Computed values

the reactant complex of the gas-phase reaction Hf(MeCp)2(CH3)2 + HOSiH2OSiH2OH → Hf(OSiH2OSiH2OH)(MeCp)(CH3)2 + MeCpH (singlet; path: direct proton transfer from the second OH; second reactant: a molecular model of a pair of neighbouring silanols; surface modeled: silica; MeCpH: 1-methylcyclopentadiene) was studied in ωB97X-D3(BJ), where its S − S(separated reactants) at 298 K and 1 bar equals -179.8 J/(mol K) and its q_Hirshfeld (first reactant fragment) equals 0.06 e.
Within r2SCAN-D4//ωB97X-D3(BJ), the gas-phase ion-pair formation e⁻ + HfF4(SMe2) → HfF3(SMe2)⁺ + F⁻ + e⁻ (remark: not checked against measurements) is found to have a thermodynamic threshold energy at 0 K of 9.35 eV.
Within rev-vdW-DF2, Cu(iPr-amd) adsorbed on Al-terminated θ-CuAl2(001) (iPr-amd: N,N'-diisopropylacetamidinate) (remark: this method missed its lab check) is found to have an Ead (negative = bound) of -4.31 eV and a ΔEf [Cu(s), CH4(g), NH3(g), H2(g) reference] of 5.27 eV.
polar orthorhombic (Pca21) Hf0.5Zr0.5O2 with Sb on 6.25% of the cation sites and compensating vacancies on 1.56% of the O sites (stress-free, one quasi-random Hf15Zr15Sb2O63 cell, uniform polarization reversal with oxygen crossing the cation planes, through Pbcm) was studied in HSE06 on r2SCAN+rVV10 geometries (remark: not checked against measurements), where its ferroelectric switching energy barrier equals 175.8 meV per formula unit.
the reaction Ta(N(CH3)2)3(NH)* → Ta(N(CH3)2)3* + NH* on N-terminated ε-TaN(10-11) was studied in optB88-vdW//rev-vdW-DF2 (remark: the same calculation in rev-vdW-DF2 missed its lab check; the saddle has no imaginary mode on a rigid slab), where its activation energy from the adsorbed reactant equals 1.08 eV.
The reaction SiH4 → SiH3* + H* (opening one of the surface's Si-O bonds) on dried amorphous SiO2, with strained, exposed Si and 1.4 free OH per nm² (1.45 nm² cell) was studied in HSE06-D3(BJ)//r2SCAN+rVV10 (remark: r2SCAN+rVV10 missed its lab check on barriers; one patch of a glass that a learned potential made; the slab has a lower form), where its barrier height measured from the adsorbed state equals 0.38 eV and its apparent activation energy relative to the separated reactants equals -0.03 eV.
AlMe3 adsorbed on fluorinated bixbyite In2O3(111), with 10.1 F per nm² (coverage 0.56 per nm², intact) was studied in RPBE-D3//r2SCAN+rVV10 (remark: not checked against measurements; partly dissociated, with a bond stretched by over 18%; one of several forms of this termination; at best metastable, as a reacted form is lower in r2SCAN+rVV10), where its adsorption energy with respect to half a free trimethylaluminum dimer equals -1.37 eV.
The etch step *NH + HBr(g) → Br (on 1 Ti) + *NH-H (HBr splitting its H-Br bond; once the site has reacted with 1 HBr) on bare TiN(100) (1.16 nm² cell) was studied in r2SCAN+rVV10 (remark: not checked against measurements), where its E_ads of the reactant prior to reaction (more negative = stronger binding) equals -0.74 eV and its product energy with respect to the separated reactants equals -0.67 eV.
Within r2SCAN+rVV10 on r2SCAN geometries, an extra La atom in organosilicate glass (SiCOH) with one methyl group to each Si (Fermi level at mid-gap) (remark: not checked against measurements; the glass is a bond-switching model; a higher charge may be more stable) is found to have a q of the most stable charge state of 1 e.
Within ωB97X-D3(BJ), gaseous TaI5 (name: tantalum pentaiodide) is found to have a minimum Ta–I distance between central atom and ligand of 2.607 Å, a longest Ta–I distance from the central atom to a ligand of 2.648 Å, a narrowest I–Ta–I angle of 90 ° and a widest I–Ta–I angle of 180 °.
Within RPBE ΔSCF on r2SCAN+rVV10 geometries, a surface Cu atom (bonded to 9 Cu, and to O of the adsorbate; 0.1 Å above the adsorbate-free surface's top heavy atom; one of 6 alike) beside reacted O3 (split into O2 (on Cu) and O (on Cu)) on clean Cu(111) (coverage 1.14 per nm²) (remark: other products may be lower) is found to have a binding energy of the Cu 2p3/2 photoemission line (zero at the Fermi level, calibrated using one measured line) of 932.44 eV and a Cu 2p3/2 chemical shift referenced to the substrate's own Cu 2p3/2 line of -0.37 eV.
Within r2SCAN-D4/SMD//B3LYP-D4, the aqueous oxidation of the Ge-Ge bond of Ge(GeH3)2F-GeH3 (a cluster model of germanium) by HO2⁻ (3 further explicit waters, etchant at 1 mol/L, multistep oxidation) (remark: this method missed its lab check; the change with temperature is unreliable; ωB97M-V's barriers for Ge and SiGe are far above those from measured etch rates) is found to have a decadic logarithm of the Eyring–Polanyi rate per bond in s⁻¹ at 80 °C with etchant at 1 mol dm⁻³ of 7.2.
Within harmonic transition-state theory on r2SCAN+rVV10//rev-vdW-DF2, Al(CH3CH(CH2)CH3)I* → AlI* + CH3CH(CH2)CH3* on the Al-terminated γ-TiAl(110) surface (remark: the same calculation in rev-vdW-DF2 missed its lab check on barriers; the slab's lower magnetic state isn't used) is found to have a log10(kf/s⁻¹) at 200 °C of 7.7, a log10(kf/s⁻¹) at 300 °C of 8.5, a log10(kf/s⁻¹) at 400 °C of 9.1 and a log10 of the site-normalized backward rate constant in s⁻¹ at unit coverages, 300 °C of 11.6.
Within ωB97X-D3(BJ), the gas-phase silylation Zn(C2H5)2 + SiH4 → Zn(C2H5)(SiH3) + C2H6 is found to have a length of the first reactant's zinc–carbon bond undergoing reaction of 1.96 Å, a MBO(Zn–C) for the reacting bond in the first reactant of 0.97, a first reactant's Hirshfeld charge on zinc of 0.48 e, a separation between the H and Si atoms of the second reactant's reacting bond of 1.48 Å and a second-reactant Mayer bond order for the H–Si bond that undergoes reaction of 0.96.
Sb in place of one Si atom 5.3 Å below the Si-terminated ZrSi2(021) surface (axes c < a < b) was studied in BEEF-vdW on rescaled rev-vdW-DF2 geometries (remark: the same calculation in rev-vdW-DF2 missed its lab check on pure metals), where its E_form(Sb_Si) with respect to SbH3(g) − 3/2 H2(g) and solid Si equals -0.74 eV.
Within PBEsol, a random distribution of Si on the Pt sublattice of orthorhombic PtSi (Pnma) (3.0 per 100 lattice sites, or 6% of the Pt sites) (remark: the perfect host distorts too; many defects may have changed form on relaxing) is found to have a typical Pt–Pt nearest-neighbor distance of 2.86 Å, a typical dNN(Pt→Si) of 2.41 Å and a typical Si–Si nearest-neighbor distance of 2.82 Å.
The reaction OH* + FC6H4NH2 → C6H5FN* + H2O on a-HfO2 slab with 6.7 surface OH per nm² (1.19 nm² cell) was studied in r2SCAN+rVV10 (remark: one patch of a glass that a learned potential made), where its transition-state Bader charge of the reacting Hf atom equals 2.72 e, its transition-state Bader charge of the reacting O atom equals -1.26 e, its transition-state Bader charge of the reacting N atom equals -1.31 e and its transition-state Bader charge of the reacting H atom equals 0.59 e.
Within RPBE, C interstitial at the Σ3 (112)[1-10] symmetric tilt grain boundary in CsCl-type NiAl (one solute atom per 0.80 nm²) (remark: not checked against measurements) is found to have a Rice-Wang strengthening energy per solute atom (positive = strengthening, negative = embrittling), solute in its most stable site on either fracture surface of -0.26 eV.
Within HSE06 on r2SCAN geometries, a Ga atom (neighbours O at 1.81, 1.86 and 1.92 Å; nearest metal In at 2.92 Å; 1.68 Å from the defect) with the most spin in its sphere at an O vacancy (charge +1; the missing O was bonded to 1 In, 1 Ga and 1 Zn; nearest metals Ga at 1.7 Å, Zn at 1.9 Å, In at 2.1 Å, In at 3.2 Å and Ga at 3.3 Å) in amorphous indium gallium zinc oxide with an atomic ratio of In:Ga:Zn = 4:2:3 (remark: not checked against measurements; a learned potential made the glass; this method's Ga and In couplings were 30 to 70% too small in two measured radicals; the isotropic part lacks core polarization; this form is never the stable one in HSE06) is found to have a ⁶⁹Ga isotropic hyperfine coupling constant of 2243 MHz, a smallest-magnitude principal component of the ⁶⁹Ga HFC tensor of 2169 MHz, a principal value of A(⁶⁹Ga) with the second-largest magnitude of 2170 MHz and a ⁶⁹Ga hyperfine coupling Azz (largest-magnitude principal value) of 2390 MHz.
Within RPBE on r2SCAN+rVV10 geometries, a shorted capacitor of tetragonal (P4mm) PbTiO3 (001) between Pt(001) electrodes (17 cation planes thick, ending in TiO2, fcc Pt strained to fit the film, abrupt single-domain model, with Hf in place of all the outermost cations at its top interface, polarized toward the top interface) (remark: not checked against measurements) is found to have a ΔΦBn (top interface, vs. stoichiometric interface) of 1.28 eV.
Within r2SCAN+rVV10, the reaction HfCl4 → HfCl3* + Cl* (dissociative adsorption) on bare Ir(111) (1.02 nm² cell) (remark: not checked against measurements) is found to have an adsorption energy before reaction, E(adsorbed) − E(separated) of -2.29 eV and an E_rxn (product vs. separated reactants) of -1.95 eV.
A C atom (in C14H17Ru; bonded to 2 H and 2 C; one of 2 alike) of the adsorbed product of the step Ru(EtCp)2 → C14H17Ru* + H* (Ru(EtCp)2 dissociates at a C-H bond of an ethyl's CH3) on (2×2)-O_hcp/Ru(0001) at θ_O = 0.25 (coverage 0.99 per nm²) was studied in PBEsol ΔSCF on r2SCAN+rVV10 geometries (remark: not checked against measurements; the product may have lower forms), where its core-level C 1s binding-energy shift (relative to C bonded to 2 H and 2 C in gaseous Ru(EtCp)2, after adding the adsorbate-free surface's work function) equals -0.46 eV.
The model's 2 O atoms bonded to four Zr in the amorphous Hf0.5Zr0.5O2 in a stack of Hf0.5Zr0.5O2/SiO2/(001) Si heterostructure was studied in PBEsol on HSE06 geometries (remark: atoms' shifts narrowly missed their lab check; one small model of the interface; includes this model's interface dipole), where its average oxygen 1s binding-energy shift without final-state effects, measured from the mean line position inside the amorphous SiO2 on the channel's upper surface equals 0.25 eV, its minimum initial-state O 1s core-level shift relative to the mean binding energy inside the amorphous SiO2 on the top surface of the channel equals 0.02 eV and its maximum initial-state contribution to the O 1s chemical shift with respect to the interior average of the amorphous SiO2 on the channel's upper surface equals 0.47 eV.
A free-standing 0.24 nm thick (111) film of Al3Sc (Pm-3m) (1 atomic layer, 300 K, current along [1-21]) was studied in r2SCAN (remark: not checked against measurements), where its G_ball/W (ΔEF = -0.2 eV) equals 3.54 G₀/nm, its G_ball/W (ΔEF = -0.1 eV) equals 2.99 G₀/nm, its G_ball/W (ΔEF = +0.1 eV) equals 1.68 G₀/nm and its G_ball/W (ΔEF = +0.2 eV) equals 1.55 G₀/nm.